1. amorphous In-Al-Zn oxide (In:Al:Zn = 1:1:1): r²SCAN (remark: a learned potential made the glass; not checked against measurements) mean atomic charge of In from Bader analysis 1.94 e, mean atomic charge of Al from Bader analysis 2.57 e, mean atomic charge of Zn from Bader analysis 1.31 e, mean atomic charge of O from Bader analysis -1.46 e
2. amorphous In-Ga-Zn-O (In:Ga:Zn = 3:1:2): r²SCAN (remark: a learned potential made the glass) mean atomic charge of In from Bader analysis 1.93 e, mean atomic charge of Ga from Bader analysis 1.93 e, mean atomic charge of Zn from Bader analysis 1.30 e, mean atomic charge of O from Bader analysis -1.29 e
3. amorphous In-Ga-Zn-O (In:Ga:Zn = 1:3:6): r²SCAN (remark: a learned potential made the glass) mean atomic charge of In from Bader analysis 1.93 e, mean atomic charge of Ga from Bader analysis 1.93 e, mean atomic charge of Zn from Bader analysis 1.31 e, mean atomic charge of O from Bader analysis -1.30 e
4. random wurtzite Ga0.25In0.75N alloy: r²SCAN mean q_Bader(In) 1.56 e, mean q_Bader(Ga) 1.65 e, mean q_Bader(N) -1.58 e
5. amorphous In-Ti-O (In:Ti = 5:1): r²SCAN (remark: a learned potential made the glass; not checked against measurements) mean atomic charge of In from Bader analysis 1.95 e, mean atomic charge of Ti from Bader analysis 2.29 e, mean atomic charge of O from Bader analysis -1.27 e